Formula  Symmetry  Case  Functional  Result
ScCuAlIn  Pmmm  -  DFT (r2SCAN)  lattice constant a 4.154 Å; lattice constant b 4.181 Å; lattice constant c 4.099 Å; density 5.838 g/cm³; mean distance to the nearest neighbour 2.918 Å; mean distance from In to its 12 nearest neighbours 2.931 Å
InIrZrMg  F-43m, no. 216  Hg_In, 1 of 8 replaced  DFT (r2SCAN)  lattice constant a 6.598 Å; mean distance from the doped site to its 8 nearest neighbours 2.857 Å; change in volume per atom 0.040 %
Hf3Fe2In3  P31m  -  DFT (r2SCAN)  lattice constant a 7.252 Å; lattice constant c 3.232 Å
Ge2Sb2SeTe4  Cm, no. 8  Pb_Sb (next to 2 Se and 4 Te), 1 of 8 replaced  DFT (r2SCAN)  lattice constant a 13.49 Å; lattice constant b 5.975 Å; lattice constant c 9.503 Å; mean distance from the doped site to its 6 nearest neighbours 3.169 Å; change in volume per atom 1.014 %
Pb7S3SeTe3  Cm, no. 8  -  DFT (r2SCAN)  lattice constant a 7.641 Å; lattice constant b 4.415 Å; lattice constant c 25.33 Å
WRu2Ir  Cmcm  -  DFT (r2SCAN)  lattice constant a 5.490 Å; lattice constant b 9.461 Å; lattice constant c 4.358 Å; density 16.97 g/cm³; mean distance to the nearest neighbour 2.683 Å; mean distance from Ir to its 12 nearest neighbours 2.720 Å
V3Mo4  R-3  Fe substituting for Mo (next to 2 Mo and 6 V), 1 in 16  DFT (r2SCAN)  lattice constant a 11.45 Å; lattice constant c 5.300 Å; mean distance from the doped site to its 8 nearest neighbours 2.628 Å; change in volume per atom -1.208 %
NiAs-type AlP  P6_3/mmc, no. 194  -  DFT (r2SCAN)  lattice constant a 3.593 Å; lattice constant c 5.698 Å